Computed values

r²SCAN + Landauer transport predicts that the bcc Mo Σ3(110) twist GB with Cu solute (on Mo sites, solute coverage 4.75 atoms/nm²) (remark: this method missed its lab check on pure metals' clean boundaries; may not be converged) has a specific resistance added to the clean boundary's of 0.113 fΩ m², a specific resistance of 0.873 fΩ m², a mean electron reflection probability of 50.3 % and a Landauer conductance per area of 0.5758 ×10¹⁵ S/m².
r²SCAN + Landauer transport gives Al at the Σ5 (210)[001] symmetric tilt grain boundary in fcc Ir (on Ir sites, solute coverage 1.21 atoms/nm²) (remark: this method missed its lab check on pure metals' clean boundaries; may not be converged) a specific resistance added to the clean boundary's of 0.116 fΩ m², a specific resistance of 0.572 fΩ m², a mean electron reflection probability of 54.0 % and a Landauer conductance per area of 0.9441 ×10¹⁵ S/m².
r²SCAN + Landauer transport predicts that B at the Σ11 (113)[1-10] symmetric tilt grain boundary in fcc Rh (interstitial, 2.78 solute atoms per nm²) (remark: this method missed its lab check on pure metals' clean boundaries; may not be converged) has a specific resistance added to the clean boundary's of 0.031 fΩ m², a specific resistance of 0.225 fΩ m², a mean electron reflection probability of 34.6 % and a Landauer conductance per area of 1.543 ×10¹⁵ S/m².
r²SCAN + Landauer transport gives Cu at the (11-24)[1-100] symmetric tilt boundary in hexagonal close-packed Ru (on Ru sites, solute coverage 3.1 atoms/nm²) (remark: this method missed its lab check on pure metals' clean boundaries; may not be converged) a specific resistance added to the clean boundary's of -0.077 fΩ m², a specific resistance of 0.665 fΩ m², a mean electron reflection probability of 54.0 % and a Landauer conductance per area of 0.8109 ×10¹⁵ S/m².
PBEsol + Landauer transport predicts that O at the asymmetric 35.4° grain boundary (1 -4 1)/(-11 -4 5) (Σ27) in fcc Cu (lowest arrangement found, 4.92 solute atoms per nm²) (remark: the same calculation in r2SCAN missed its lab check on pure metals' clean boundaries; the solute changed the boundary's structure; a lower structure may exist) has a specific resistance added to the clean boundary's of 0.554 fΩ m², a specific resistance of 0.721 fΩ m², a mean electron reflection probability of 45.0 % and a Landauer conductance per area of 0.6236 ×10¹⁵ S/m².
PBEsol + Landauer transport predicts that interstitial N at the (101) twin boundary in C54 TiSi2 (1.24 solute atoms per nm², with a the shortest axis and c the longest) (remark: the same calculation in r2SCAN missed its lab check on pure metals' clean boundaries; may not be converged) has a specific resistance added to the clean boundary's of 0.235 fΩ m², a specific resistance of 1.21 fΩ m², a mean electron reflection probability of 43.7 % and a Landauer conductance per area of 0.3624 ×10¹⁵ S/m².
LAK + Landauer transport predicts that B at the Σ3 (111)[1-10] symmetric tilt grain boundary in bcc W (interstitial, 2.87 solute atoms per nm²) (remark: the same calculation in r2SCAN missed its lab check on pure metals' clean boundaries; may not be converged) has a specific resistance added to the clean boundary's of -0.070 fΩ m², a specific resistance of 1.60 fΩ m², a mean electron reflection probability of 54.1 % and a Landauer conductance per area of 0.3375 ×10¹⁵ S/m².
LAK + Landauer transport predicts that interstitial N at the Σ3 (112)[1-10] symmetric tilt grain boundary in CsCl-type NiAl (with 4.98 solute atoms per square nanometre) (remark: the same calculation in r2SCAN missed its lab check on pure metals' clean boundaries) has a specific resistance added to the clean boundary's of 0.646 fΩ m², a specific resistance of 0.951 fΩ m², a mean electron reflection probability of 49.8 % and a Landauer conductance per area of 0.5238 ×10¹⁵ S/m².
LAK + Landauer transport predicts that the interstitially F-doped (101)[010] STGB in theta-phase CuAl2 (with 4.34 solute atoms per square nanometre) (remark: the same calculation in r2SCAN missed its lab check on pure metals' clean boundaries; a lower structure of the clean boundary exists; the solute changed the boundary's structure; may not be converged) has a specific resistance added to the clean boundary's of 0.485 fΩ m², a specific resistance of 1.16 fΩ m², a mean electron reflection probability of 52.7 % and a Landauer conductance per area of 0.4533 ×10¹⁵ S/m².
LAK + Landauer transport gives the Σ5 (310)[001] symmetrical tilt grain boundary of CsCl-type RuAl with interstitial oxygen (with 3.55 solute atoms per square nanometre) (remark: the same calculation in r2SCAN missed its lab check on pure metals' clean boundaries) a specific resistance added to the clean boundary's of 0.76 fΩ m², a specific resistance of 3.32 fΩ m², a mean electron reflection probability of 81.2 % and a Landauer conductance per area of 0.2449 ×10¹⁵ S/m².
r²SCAN + Landauer transport gives Si at the Σ5 (310)[001] symmetric tilt grain boundary in fcc Al (on Al sites, solute coverage 3.96 atoms/nm²) (remark: this method missed its lab check on pure metals' clean boundaries; may not be converged) a specific resistance added to the clean boundary's of 0.024 fΩ m², a specific resistance of 0.370 fΩ m², a mean electron reflection probability of 34.7 % and a Landauer conductance per area of 0.9385 ×10¹⁵ S/m².
r²SCAN + Landauer transport predicts that interstitial H at the Σ3 (112)[1-10] symmetric tilt grain boundary in L12 Al3Sc (with 1.22 solute atoms per square nanometre) (remark: this method missed its lab check on pure metals' clean boundaries; may not be converged) has a specific resistance added to the clean boundary's of 0.010 fΩ m², a specific resistance of 1.78 fΩ m², a mean electron reflection probability of 50.1 % and a Landauer conductance per area of 0.2807 ×10¹⁵ S/m².